First-principles data

r²SCAN, with faces that a learned potential relaxed and DFT didn't run on CoSiV (Pnma) finished: formation energy of a 5 nm nanoparticle from MLIP-relaxed slabs (no DFT relaxation) = -0.277 eV/atom
PBEsol, with faces that a learned potential relaxed and DFT didn't run on OV₂Zr₂ (Fd3̄m) finished: formation energy of a 5 nm nanoparticle from MLIP-relaxed slabs (no DFT relaxation) = -0.863 eV/atom
r²SCAN, with faces that a learned potential relaxed and DFT didn't run on K2Mg3Mo6O16 (P-3m1) finished: formation energy of a 5 nm nanoparticle from MLIP-relaxed slabs (no DFT relaxation) = -2.213 eV/atom
PBEsol, with faces that a learned potential relaxed and DFT didn't run on BeCo₂Si (Fm3̄m) finished: formation energy of a 5 nm nanoparticle from MLIP-relaxed slabs (no DFT relaxation) = -0.460 eV/atom
r²SCAN+U, with faces that a learned potential relaxed and DFT didn't run on ClFe₃O₈Pb₄ (P4/mbm) finished: formation energy of a 5 nm nanoparticle from MLIP-relaxed slabs (no DFT relaxation) = -1.426 eV/atom
PBEsol, with faces that a learned potential relaxed and DFT didn't run on TiSn2O4 (P42/mbc) finished: formation energy of a 5 nm nanoparticle from MLIP-relaxed slabs (no DFT relaxation) = -2.021 eV/atom
PBEsol, with faces that a learned potential relaxed and DFT didn't run on β-barium orthotitanate finished: formation energy of a 5 nm nanoparticle from MLIP-relaxed slabs (no DFT relaxation) = -2.979 eV/atom
r²SCAN, with faces that a learned potential relaxed and DFT didn't run on O₃PtSr (Pnma) finished: formation energy of a 5 nm nanoparticle from MLIP-relaxed slabs (no DFT relaxation) = -1.590 eV/atom
PBEsol, with faces that a learned potential relaxed and DFT didn't run on AgAlHg₂O₄ (P2/c) finished: formation energy of a 5 nm nanoparticle from MLIP-relaxed slabs (no DFT relaxation) = -0.985 eV/atom
PBEsol, with faces that a learned potential relaxed and DFT didn't run on MnAlSi (P4/nmm) finished: formation energy of a 5 nm nanoparticle from MLIP-relaxed slabs (no DFT relaxation) = -0.260 eV/atom
r²SCANh, with faces that a learned potential relaxed and DFT didn't run on GeO₆Ta₂ (C2/c) finished: formation energy of a 5 nm nanoparticle from MLIP-relaxed slabs (no DFT relaxation) = -2.596 eV/atom
r²SCAN, with faces that a learned potential relaxed and DFT didn't run on FHMgO₅Pt₂ (P6₃/m) finished: formation energy of a 5 nm nanoparticle from MLIP-relaxed slabs (no DFT relaxation) = -1.279 eV/atom
r²SCAN, with faces that a learned potential relaxed and DFT didn't run on niobium pentoxide (Nb₂O₅) (I4̄) finished: formation energy of a 5 nm nanoparticle from MLIP-relaxed slabs (no DFT relaxation) = -2.770 eV/atom
r²SCAN+rVV10, with faces that a learned potential relaxed and DFT didn't run on Tl2Ti4O9 (C2/m) finished: formation energy of a 5 nm nanoparticle from MLIP-relaxed slabs (no DFT relaxation) = -2.808 eV/atom
r²SCAN, with faces that a learned potential relaxed and DFT didn't run on Ca₃CsNb₄O₁₃ (Pmc2₁) finished: formation energy of a 5 nm nanoparticle from MLIP-relaxed slabs (no DFT relaxation) = -2.978 eV/atom
r²SCAN+rVV10, with faces that a learned potential relaxed and DFT didn't run on Bi₂Ta₅Te₂ (P4/mmm) finished: formation energy of a 5 nm nanoparticle from MLIP-relaxed slabs (no DFT relaxation) = 0.005 eV/atom
r²SCAN, with faces that a learned potential relaxed and DFT didn't run on CFY (C2/m) finished: formation energy of a 5 nm nanoparticle from MLIP-relaxed slabs (no DFT relaxation) = -2.108 eV/atom
r²SCAN+rVV10, with faces that a learned potential relaxed and DFT didn't run on Pt2Ga3 (P-3m1), face: (0 0 1) finished: formation energy of a 5 nm nanoparticle from MLIP-relaxed slabs (no DFT relaxation) = -0.457 eV/atom
r²SCAN, with faces that a learned potential relaxed and DFT didn't run on Ba2Pt (P-3m1), face: (0 0 1) finished: formation energy of a 5 nm nanoparticle from MLIP-relaxed slabs (no DFT relaxation) = -0.560 eV/atom
r²SCAN, with faces that a learned potential relaxed and DFT didn't run on indium tantalate (InTaO₄) (P4/m) finished: formation energy of a 5 nm nanoparticle from MLIP-relaxed slabs (no DFT relaxation) = -2.382 eV/atom
r²SCAN, with faces that a learned potential relaxed and DFT didn't run on Al₃B₃NaO₁₂Rb₅ (P6̄) finished: formation energy of a 5 nm nanoparticle from MLIP-relaxed slabs (no DFT relaxation) = -2.458 eV/atom
PBEsol, with faces that a learned potential relaxed and DFT didn't run on Zr2Ti3N6 (C2/m) finished: formation energy of a 5 nm nanoparticle from MLIP-relaxed slabs (no DFT relaxation) = -1.559 eV/atom
PBEsol, with faces that a learned potential relaxed and DFT didn't run on O₆SnTi₂ (P3̄1m) finished: formation energy of a 5 nm nanoparticle from MLIP-relaxed slabs (no DFT relaxation) = -2.519 eV/atom
r²SCAN+rVV10, with faces that a learned potential relaxed and DFT didn't run on Ca₄O₁₃Sb₄W (P4/m) finished: formation energy of a 5 nm nanoparticle from MLIP-relaxed slabs (no DFT relaxation) = -2.215 eV/atom